Sb_Sn in SnAu4Mg3 (Im-3m) (1/4 substitution) was studied in DFT (r2SCAN), where its substitution energy equals 0.5 eV.
Within MGGAC, neutral Ge_Ga in Ga2ZnGeO6 (P-3m1) (40-atom simulation cell) is found to have a calculated widest gap near the Fermi level of 0.918 eV and a calculated gap between filled and empty levels of 0.000 eV.
Ba3SrN2FBr (Pm) was studied in hybrid DFT (HSE06), where its density equals 5.224 g/cm³, its mean distance to the nearest neighbour equals 2.782 Å, its lattice constant a equals 6.945 Å, its lattice constant b equals 3.997 Å, its lattice constant c equals 14.53 Å and its β of the conventional cell equals 99.12 °.
A (110) slab of scandium orthoniobate (ScNbO4) (C2/m) (slab thickness = 11.1 Å) was studied in HISS+SOC (remark: doubtful: it includes the strain energy of another functional's geometry), where its surface energy equals 0.8 J/m².
A (110) film of Cu8Sb (about 11 Å thick, with Mn for the outermost Cu) was studied in DFT (PBEsol), where its density of states within about 0.2 eV of the Fermi level equals 0.687 states/eV per atom, its spin polarisation near the Fermi level equals -25.24 % and its largest spin moment on one atom equals 3.524 μB.
Within PET-OMAD-S (machine-learned potential), a neutral W vacancy (site 3 of 3) in W3VS5Se3 (Pm) (24-atom cell, from the pure elements) (remark: doubtful: it includes the strain energy of another functional's geometry) is found to have a defect formation energy of 5.7 eV.
Within SOGGA, nickel rhodite (NiRh2O4) (I41/amd) is found to have a density of states within about 0.4 eV of the Fermi level of 0.614 states/eV per atom, a spin polarisation near the Fermi level of -64.01 % and a largest spin moment on one atom of 1.280 μB.
Within r2SCAN+D3(BJ)+SOC, a neutral Y-on-Pd antisite in YPdGa2 (Cmcm) (32-atom cell, from the pure elements) is found to have a defect formation energy of 2.9 eV.
Within hybrid DFT (HSE06), As_N in Lu2C3N6 (R32) (1/18 substitution) is found to have a substitution energy of 2.6 eV.
A slab cut parallel to the (110) plane of Ru3NbTi2 (slab thickness ca. 9 Å, Miller indices {110} in the underlying cubic lattice, Ir substitution at the outermost Ru positions) was studied in rev-vdW-DF2, where its work function equals 4.8 eV.
Hg_In in indium orthotantalate (InTaO4) (Pnc2) (1/4 substitution) was studied in r2SCAN+D3(BJ), where its net spin moment of the cell equals 1 μB and its largest spin moment on one atom equals 0.243 μB.
Within DFT (PBEsol), a (010) slab of TlCs2As (P21/m) (slab thickness = 9.9 Å) is found to have an electron affinity of 1.9 eV.
Within DFT (PBEsol), a (100) slab of KCsS (P4/nmm) (slab thickness = 7.6 Å) is found to have an electron affinity of 1.3 eV.
Within r2SCAN+D3(BJ), VMg2I6 (P-31m) (remark: doubtful) is found to have a mean electron mass of 1.63 electron masses.
Within DFT (r2SCAN), TiMo5PtAl (Pmm2) is found to have a bulk modulus of 237 GPa.
Within DFT (PBEsol), the (110) surface of W4Cr5 (I4/mmm) (12.6 Å film) is found to have a density of states within about 0.2 eV of the Fermi level of 0.789 states/eV per atom.
A (10-10) slab of Sn6AuNi (R-3) (slab thickness = 5.5 Å) was studied in hybrid DFT (HSE06) (remark: doubtful), where its density of states within about 0.2 eV of the Fermi level equals 0.392 states/eV per atom.
A (100) slab of Au5Ni (C2/m) (slab thickness = 13.1 Å) was studied in DFT (r2SCAN), where its mean distance to the nearest neighbour equals 2.689 Å, its distance between the film's outermost nuclei equals 11.69 Å and its shortest distance between two atoms equals 2.625 Å.
Within TASK, AgMnInTe3 (P1) is found to have a largest spin moment on one atom of 4.502 μB.
Within DFT (r2SCAN), Pb_In in ordered In0.5Al0.5P (P-4m2) (doped with 12.5% lead) is found to have a net spin moment of the cell of 0.924 μB and a largest spin moment on one atom of 0.092 μB.
Tl_In (11-fold site) in In4Ag6Sr (P3) (1/12 substitution) was studied in r2SCAN+SOC (remark: doubtful: it includes the strain energy of another functional's geometry), where its substitution energy equals 0.4 eV.
Within EAM (force field), AuCu2Ag5 (Pmm2) is found to have a transverse speed of sound in a polycrystal of 1.763 km/s and an elastic Debye temperature of 234.8 K.
A (100) slab of PtK2H4 (P42/mnm) (slab thickness = 13.9 Å) was studied in HISS, where its calculated band gap equals 4.5 eV.
Bi_Si in PdHfSi (Pnma) (1/8 substitution) was studied in GAM, where its substitution energy equals 3.8 eV.